crystal & functional & remark & result \\
\hline
Te-Ge-Si glass (25 at.% Ge and 25 at.% Si, balance Te) & r²SCAN+rVV10 & a learned potential made the glass & harmonic phonon specific heat at 100 K 0.186 kJ/(kg K); harmonic phonon specific heat at 150 K 0.222 kJ/(kg K); harmonic phonon specific heat at 200 K 0.242 kJ/(kg K); harmonic phonon specific heat at 250 K 0.253 kJ/(kg K); harmonic phonon specific heat at 300 K 0.261 kJ/(kg K); harmonic phonon specific heat at 400 K 0.269 kJ/(kg K) \\
silicon boron calcium oxynitride glass (B/(Si+B+Ca) = 0.14, Ca/(Si+B+Ca) = 0.08, N/(N+O) = 0.78) & r²SCAN+rVV10 & a learned potential made the glass & harmonic phonon specific heat at 500 K 0.972 kJ/(kg K); harmonic phonon specific heat at 600 K 1.05 kJ/(kg K) \\
amorphous Hf94Y6 oxide & r²SCAN+rVV10 & a learned potential made the glass & harmonic phonon specific heat at 100 K 0.117 kJ/(kg K); harmonic phonon specific heat at 150 K 0.173 kJ/(kg K); harmonic phonon specific heat at 200 K 0.217 kJ/(kg K); harmonic phonon specific heat at 250 K 0.251 kJ/(kg K); harmonic phonon specific heat at 300 K 0.275 kJ/(kg K); harmonic phonon specific heat at 400 K 0.306 kJ/(kg K) \\
amorphous Ta78Y22 oxide & r²SCAN+rVV10 & a learned potential made the glass & harmonic phonon specific heat at 500 K 0.367 kJ/(kg K); harmonic phonon specific heat at 600 K 0.380 kJ/(kg K) \\
silicon boron oxynitride glass (B/(Si+B) = 0.22, N/(N+O) = 0.16) & r²SCAN+rVV10 & a learned potential made the glass & harmonic phonon specific heat at 100 K 0.248 kJ/(kg K); harmonic phonon specific heat at 150 K 0.402 kJ/(kg K); harmonic phonon specific heat at 200 K 0.535 kJ/(kg K); harmonic phonon specific heat at 250 K 0.650 kJ/(kg K); harmonic phonon specific heat at 300 K 0.749 kJ/(kg K); harmonic phonon specific heat at 400 K 0.902 kJ/(kg K) \\
an amorphous solid of 67.5% SiO2, 32.5% Na2O by moles & r²SCAN+rVV10 & a learned potential made the glass & harmonic phonon specific heat at 100 K 0.374 kJ/(kg K); harmonic phonon specific heat at 150 K 0.542 kJ/(kg K); harmonic phonon specific heat at 200 K 0.667 kJ/(kg K); harmonic phonon specific heat at 250 K 0.764 kJ/(kg K); harmonic phonon specific heat at 300 K 0.842 kJ/(kg K); harmonic phonon specific heat at 400 K 0.956 kJ/(kg K) \\
Hf0.36Al0.33Si0.31O1.84 glass & r²SCAN+rVV10 & a learned potential made the glass & harmonic phonon specific heat at 100 K 0.158 kJ/(kg K); harmonic phonon specific heat at 150 K 0.246 kJ/(kg K); harmonic phonon specific heat at 200 K 0.319 kJ/(kg K); harmonic phonon specific heat at 250 K 0.378 kJ/(kg K); harmonic phonon specific heat at 300 K 0.425 kJ/(kg K); harmonic phonon specific heat at 400 K 0.490 kJ/(kg K) \\
Zr0.48Al0.32Hf0.2O1.84 glass & r²SCAN+rVV10 & a learned potential made the glass & harmonic phonon specific heat at 500 K 0.529 kJ/(kg K); harmonic phonon specific heat at 600 K 0.550 kJ/(kg K) \\
non-crystalline Mo0.58Ti0.16Al0.14Nb0.12 & r2SCAN meta-GGA & a learned potential made the glass; some cells are partly ordered & harmonic phonon specific heat at 100 K 0.185 kJ/(kg K); harmonic phonon specific heat at 150 K 0.242 kJ/(kg K); harmonic phonon specific heat at 200 K 0.270 kJ/(kg K); harmonic phonon specific heat at 250 K 0.286 kJ/(kg K); harmonic phonon specific heat at 300 K 0.295 kJ/(kg K); harmonic phonon specific heat at 400 K 0.305 kJ/(kg K) \\
Al0.53B0.4Si0.07O1.53 glass & r²SCAN+rVV10 & a learned potential made the glass & harmonic phonon specific heat at 500 K 1.08 kJ/(kg K); harmonic phonon specific heat at 600 K 1.16 kJ/(kg K) \\
non-crystalline Ni0.74B0.26 & r2SCAN meta-GGA & a learned potential made the glass & harmonic phonon specific heat at 100 K 0.224 kJ/(kg K); harmonic phonon specific heat at 150 K 0.323 kJ/(kg K); harmonic phonon specific heat at 200 K 0.387 kJ/(kg K); harmonic phonon specific heat at 250 K 0.428 kJ/(kg K); harmonic phonon specific heat at 300 K 0.455 kJ/(kg K); harmonic phonon specific heat at 400 K 0.487 kJ/(kg K) \\
non-crystalline Fe0.71Ta0.17B0.12 & r2SCAN meta-GGA & a learned potential made the glass & harmonic phonon specific heat at 500 K 0.336 kJ/(kg K); harmonic phonon specific heat at 600 K 0.341 kJ/(kg K) \\
a-Si$_{24}$Zn$_{14.1}$O$_{62}$ & r²SCAN+rVV10 & a learned potential made the glass & harmonic phonon specific heat at 500 K 0.790 kJ/(kg K); harmonic phonon specific heat at 600 K 0.833 kJ/(kg K) \\
Ti0.6Al0.4O1.8 glass & r²SCAN+rVV10 & a learned potential made the glass & harmonic phonon specific heat at 500 K 0.878 kJ/(kg K); harmonic phonon specific heat at 600 K 0.917 kJ/(kg K) \\
zirconium barium oxynitride glass (Ba/(Zr+Ba) = 0.1, N/(N+O) = 0.4) & r²SCAN+rVV10 & a learned potential made the glass & harmonic phonon specific heat at 100 K 0.169 kJ/(kg K); harmonic phonon specific heat at 150 K 0.258 kJ/(kg K); harmonic phonon specific heat at 200 K 0.327 kJ/(kg K); harmonic phonon specific heat at 250 K 0.377 kJ/(kg K); harmonic phonon specific heat at 300 K 0.413 kJ/(kg K); harmonic phonon specific heat at 400 K 0.458 kJ/(kg K) \\
Hf0.88Te0.12Ox glass & r²SCAN+rVV10 & a learned potential made the glass & harmonic phonon specific heat at 500 K 0.327 kJ/(kg K); harmonic phonon specific heat at 600 K 0.338 kJ/(kg K) \\
amorphous Hf40Zr35Al25 oxide & r²SCAN+rVV10 & a learned potential made the glass & harmonic phonon specific heat at 100 K 0.143 kJ/(kg K); harmonic phonon specific heat at 150 K 0.223 kJ/(kg K); harmonic phonon specific heat at 200 K 0.288 kJ/(kg K); harmonic phonon specific heat at 250 K 0.338 kJ/(kg K); harmonic phonon specific heat at 300 K 0.375 kJ/(kg K); harmonic phonon specific heat at 400 K 0.423 kJ/(kg K) \\
silicon magnesium boron oxynitride glass (Mg/(Si+Mg+B) = 0.22, B/(Si+Mg+B) = 0.1, N/(N+O) = 0.25) & r²SCAN+rVV10 & a learned potential made the glass & harmonic phonon specific heat at 500 K 1.01 kJ/(kg K); harmonic phonon specific heat at 600 K 1.08 kJ/(kg K) \\
Al0.6Si0.23Ta0.17O1.78 glass & r²SCAN+rVV10 & a learned potential made the glass & harmonic phonon specific heat at 500 K 0.702 kJ/(kg K); harmonic phonon specific heat at 600 K 0.739 kJ/(kg K) \\
As-S glass (50 at.% S, balance As) & r²SCAN+rVV10 & a learned potential made the glass & harmonic phonon specific heat at 100 K 0.267 kJ/(kg K); harmonic phonon specific heat at 150 K 0.341 kJ/(kg K); harmonic phonon specific heat at 200 K 0.384 kJ/(kg K); harmonic phonon specific heat at 250 K 0.409 kJ/(kg K); harmonic phonon specific heat at 300 K 0.425 kJ/(kg K); harmonic phonon specific heat at 400 K 0.442 kJ/(kg K) \\
Al0.68Y0.32O1.5 glass & r²SCAN+rVV10 & a learned potential made the glass & harmonic phonon specific heat at 100 K 0.209 kJ/(kg K); harmonic phonon specific heat at 150 K 0.342 kJ/(kg K); harmonic phonon specific heat at 200 K 0.453 kJ/(kg K); harmonic phonon specific heat at 250 K 0.541 kJ/(kg K); harmonic phonon specific heat at 300 K 0.609 kJ/(kg K); harmonic phonon specific heat at 400 K 0.701 kJ/(kg K) \\
Te0.76Ge0.24 glass & r²SCAN+rVV10 & a learned potential made the glass & harmonic phonon specific heat at 500 K 0.216 kJ/(kg K); harmonic phonon specific heat at 600 K 0.216 kJ/(kg K) \\
Sb0.42Se0.36Ge0.22 glass & r²SCAN+rVV10 & a learned potential made the glass & harmonic phonon specific heat at 500 K 0.257 kJ/(kg K); harmonic phonon specific heat at 600 K 0.259 kJ/(kg K) \\
Zn0.78Ga0.12W0.1O1.26 glass & r²SCAN+rVV10 & a learned potential made the glass & harmonic phonon specific heat at 100 K 0.218 kJ/(kg K); harmonic phonon specific heat at 150 K 0.305 kJ/(kg K); harmonic phonon specific heat at 200 K 0.370 kJ/(kg K); harmonic phonon specific heat at 250 K 0.418 kJ/(kg K); harmonic phonon specific heat at 300 K 0.452 kJ/(kg K); harmonic phonon specific heat at 400 K 0.496 kJ/(kg K) \\
La0.37Sc0.24Ti0.23Zr0.16O1.69 glass & r²SCAN+rVV10 & a learned potential made the glass & harmonic phonon specific heat at 100 K 0.189 kJ/(kg K); harmonic phonon specific heat at 150 K 0.290 kJ/(kg K); harmonic phonon specific heat at 200 K 0.365 kJ/(kg K); harmonic phonon specific heat at 250 K 0.419 kJ/(kg K); harmonic phonon specific heat at 300 K 0.457 kJ/(kg K); harmonic phonon specific heat at 400 K 0.505 kJ/(kg K) \\
Ge0.4Te0.37Sb0.23 glass & r²SCAN+rVV10 & a learned potential made the glass & harmonic phonon specific heat at 100 K 0.185 kJ/(kg K); harmonic phonon specific heat at 150 K 0.211 kJ/(kg K); harmonic phonon specific heat at 200 K 0.222 kJ/(kg K); harmonic phonon specific heat at 250 K 0.228 kJ/(kg K); harmonic phonon specific heat at 300 K 0.231 kJ/(kg K); harmonic phonon specific heat at 400 K 0.235 kJ/(kg K) \\
B0.66K0.18Si0.16O1.4 glass & r²SCAN+rVV10 & a learned potential made the glass & harmonic phonon specific heat at 100 K 0.347 kJ/(kg K); harmonic phonon specific heat at 150 K 0.486 kJ/(kg K); harmonic phonon specific heat at 200 K 0.609 kJ/(kg K); harmonic phonon specific heat at 250 K 0.718 kJ/(kg K); harmonic phonon specific heat at 300 K 0.813 kJ/(kg K); harmonic phonon specific heat at 400 K 0.969 kJ/(kg K) \\
Bi0.58Hf0.24Ta0.18O1.8 glass & r²SCAN+rVV10 & a learned potential made the glass & harmonic phonon specific heat at 500 K 0.283 kJ/(kg K); harmonic phonon specific heat at 600 K 0.291 kJ/(kg K) \\
silicon boron aluminum oxynitride glass (B/(Si+B+Al) = 0.29, Al/(Si+B+Al) = 0.15, N/(N+O) = 0.3) & r²SCAN+rVV10 & a learned potential made the glass; the cells have voids & harmonic phonon specific heat at 500 K 1.03 kJ/(kg K); harmonic phonon specific heat at 600 K 1.11 kJ/(kg K) \\
silicon magnesium oxynitride glass (Mg/(Si+Mg) = 0.16, N/(N+O) = 0.69) & r²SCAN+rVV10 & a learned potential made the glass & harmonic phonon specific heat at 100 K 0.197 kJ/(kg K); harmonic phonon specific heat at 150 K 0.355 kJ/(kg K); harmonic phonon specific heat at 200 K 0.498 kJ/(kg K); harmonic phonon specific heat at 250 K 0.621 kJ/(kg K); harmonic phonon specific heat at 300 K 0.723 kJ/(kg K); harmonic phonon specific heat at 400 K 0.876 kJ/(kg K) \\
amorphous Sb36Ge24Te26S14 & r²SCAN+rVV10 & a learned potential made the glass & harmonic phonon specific heat at 500 K 0.248 kJ/(kg K); harmonic phonon specific heat at 600 K 0.249 kJ/(kg K) \\
La0.56Sr0.19Zr0.17Ti0.08O1.53 glass & r²SCAN+rVV10 & a learned potential made the glass & harmonic phonon specific heat at 100 K 0.188 kJ/(kg K); harmonic phonon specific heat at 150 K 0.266 kJ/(kg K); harmonic phonon specific heat at 200 K 0.319 kJ/(kg K); harmonic phonon specific heat at 250 K 0.355 kJ/(kg K); harmonic phonon specific heat at 300 K 0.380 kJ/(kg K); harmonic phonon specific heat at 400 K 0.409 kJ/(kg K) \\